Task: estimate the HSE06 on r2SCAN geometries result for a Zn atom (bonded to 4 O; 3.57 Å from the defect) at interstitial H (charge +1; as a hydroxyl; nearest metals In at 2.6 Å, In at 2.7 Å, Zn at 3.0 Å, Zn at 3.6 Å and Zn at 3.8 Å) in amorphous InGaZnO4 of low density (4.75 g/cm³) (remark: such values missed their lab check; a learned potential made the glass).
Answer: ⁶⁷Zn quadrupole coupling constant (C_Q) 27.8 MHz